Task: estimate the r²SCAN molecular dynamics result for one impact of a neutral 25 eV H atom on initially clean buckled-dimer Si(100)-p(2×2) with 10.2 Cl atoms added per nm² (normal incidence, aimed 0.1 Å from the highest Si atom, on a line passing 1.85 Å from an Cl 1.0 Å above the top and 0.10 Å from an Si at the top, slab at 0 K, depths below the host's highest atom, negative above it) (remark: the pseudopotentials make the closest collision's repulsion too low; one trajectory, not a mean).
Answer: projectile depth at 5.5 fs -0.99 Å, projectile depth at 6.6 fs -1.57 Å, projectile depth at 7.5 fs -2.14 Å, projectile depth at 8.5 fs -2.71 Å and projectile depth at 9.5 fs -3.29 Å

Task: estimate the r²SCAN molecular dynamics result for one impact of a neutral 25 eV Ar atom on β-Si3N4(0001) with 6.0 F and 6.0 NH per nm² (incident along the normal, aimed at a point 0.1 Å from the highest Si atom, on a line that passes 0.93 Å from F 1.1 Å above the top and 0.10 Å from Si 0.1 Å below the top, slab at 0 K, depths below the host's highest atom, negative above it) (remark: one trajectory, not a mean).
Answer: projectile depth at 42.8 fs -1.23 Å, projectile depth at 66.8 fs -1.62 Å, projectile depth at 84.8 fs -2.20 Å, projectile depth at 101.3 fs -2.79 Å, projectile depth at 117.8 fs -3.39 Å and projectile depth at 134.3 fs -3.99 Å

Q: What does r²SCAN molecular dynamics give for one impact of a neutral 50 eV Ar atom on bare MgO(100) (incident along the normal, aimed at a point 0.1 Å from the highest atom, which is O, on a line that passes 0.09 Å from O at the top and 0.10 Å from Mg 2.1 Å below the top, slab at 0 K, depths below the host's highest atom, negative above it) (remark: one trajectory, not a mean)?
A: The projectile depth at 50.7 fs is 0.18 Å, the projectile depth at 110.6 fs is -0.66 Å, the projectile depth at 141.2 fs is -1.85 Å, the projectile depth at 168.6 fs is -3.04 Å and the projectile depth at 196.1 fs is -4.25 Å.